Simulation summary

formula & space group & system & method & remark & result \\
\hline
Hf$_{2}$ZrGa$_{3}$ & #65 & under biaxial strain of +2.25% in the (001) plane & rMS-RPBEl & - & volume 18.8 Å³/atom \\
ordered Mg$_{0.25}$Cd$_{0.75}$Te & #25 & shear strain of +2.4% between the [001] and [010] directions & PET-OMat-S (machine-learned potential) & - & lowest optical phonon at the zone centre (negative if imaginary) 32.74 cm⁻¹ \\
TaMoAu$_{2}$ & #47 & - & DFT (LDA) & - & density of states within about 0.2 eV of the Fermi level 0.917 states/eV per atom; mean Fermi velocity 4.202 10⁵ m/s \\
AgCuHgGeSe4 & I-4 & -0.5% biaxial strain in the (100) plane & DFT (PBEsol) & - & lowest optical phonon at the zone centre (negative if imaginary) 23.95 cm⁻¹ \\
ordered ScNi$_{4}$Al$_{0.5}$In$_{0.5}$ & #71 & - & vdW-DF3-opt1 & - & volume 13.5 Å³/atom \\
Y2ZnIn & P4/mmm & -2.4% uniaxial strain along [001] & PBEsol+SOC & - & density of states within about 0.2 eV of the Fermi level 0.737 states/eV per atom; mean Fermi velocity 3.025 10⁵ m/s \\
rhombohedral K1 P3 Zn4 & R$\bar{3}$m & - & DFT (r2SCAN) & without LO-TO splitting & highest zone-center phonon frequency 328 cm-1 \\
β-InSe & P63/mmc & +2% uniaxial strain along [1-100] & rVV10 & - & lowest optical phonon at the zone centre (negative if imaginary) 15.13 cm⁻¹ \\
ordered Sn$_{0.2}$Ge$_{0.1}$Si$_{0.7}$ & #160 & - & PBEsol+SOC & doubtful: it includes the strain energy of another functional's geometry & formation energy 0.11 eV/atom \\
Zr$_{3}$N$_{2}$ & #166 & under 4.5 GPa pressure & rMS-RPBEl & - & density of states within about 0.2 eV of the Fermi level 0.478 states/eV per atom \\
Cd$_{4}$Hg$_{3}$S$_{6}$Se & #160 & - & hybrid DFT (HSE06) & - & formation energy -0.56 eV/atom \\
K$_{2}$ZrTeO$_{6}$ & #225 & - & DFT (PBEsol) & - & Poisson's ratio (Hill average) 0.227; longitudinal speed of sound in a polycrystal 7.852 km/s; transverse speed of sound in a polycrystal 4.668 km/s; elastic Debye temperature 654.4 K \\
Cs2ZnSnCl6 & Fm-3m & - & PET-MAD-S 1.6 (machine-learned potential) & - & longitudinal speed of sound in a polycrystal 3.688 km/s; transverse speed of sound in a polycrystal 1.967 km/s; elastic Debye temperature 212.0 K \\
In$_{2}$Te & #63 & - & DFT (PBEsol) & - & calculated band gap 0.00 eV \\
La$_{2}$AuO$_{2}$ & #139 & in the Y$_{2}$AuO$_{2}$ lattice & DFT (PBEsol) & - & density of states within about 0.2 eV of the Fermi level 0.342 states/eV per atom; Drude plasma energy (mean over directions) 3.376 eV; Drude plasma energy (in the basal plane) 4.089 eV; Drude plasma energy (along c) 0.865 eV; resistivity times mean free path, ρλ (mean over directions) 21.68 10⁻¹⁶ Ω m²; resistivity times mean free path, ρλ (in the basal plane) 14.78 10⁻¹⁶ Ω m² \\
CaPtLi$_{2}$ & #123 & - & DFT (r2SCAN) & - & formation energy -0.40 eV/atom \\
CdHfN$_{2}$ & #166 & under biaxial strain of -1.6% in the (0001) plane & HSE12 & - & calculated smallest direct gap 3.729 eV; energy relative to the unstrained cell 10.45 meV/atom; mean in-plane stress, positive in tension -8.279 GPa \\
ScInGaAl & #47 & - & TM & - & density of states within about 0.2 eV of the Fermi level 0.415 states/eV per atom \\
VGaF$_{6}$ & #148 & - & SevenNet-l3i5 (machine-learned potential) & without LO-TO splitting & highest zone-center phonon frequency 637 cm-1 \\
ordered ZnS$_{0.25}$Se$_{0.75}$ & #156 & under biaxial strain of -1.5% in the (0001) plane & DFT (r2SCAN) & - & energy relative to the unstrained cell 4.400 meV/atom; mean in-plane stress, positive in tension -2.187 GPa \\
Sr$_{2}$MnO$_{2}$F$_{2}$ & #139 & - & DFT (PBEsol) & not the ground state & density of states within about 0.2 eV of the Fermi level 0.302 states/eV per atom; spin polarisation near the Fermi level -76.15 %; shear modulus (Hill average) 55.73 GPa; Young's modulus (Hill average) 140.8 GPa; elastic constant C11 192.2 GPa; elastic constant C12 60.81 GPa \\
CaAu2Al & P63/mmc & - & PET-OMat-S (machine-learned potential) & - & shear modulus (Hill average) 31.04 GPa; Young's modulus (Hill average) 78.26 GPa; elastic constant C11 130.8 GPa; elastic constant C12 60.58 GPa; elastic constant C13 33.53 GPa; elastic constant C33 49.19 GPa \\
BaIrZn3 & I4mm & - & PET-OMAD-S (machine-learned potential) & doubtful: it relaxed to a cell whose proportions differ from the given one's by over 8% & volume 20.4 Å³/atom \\
Sc$_{3}$Rh$_{2}$In$_{3}$ & #189 & - & DFT (PBEsol) & - & formation energy -0.70 eV/atom \\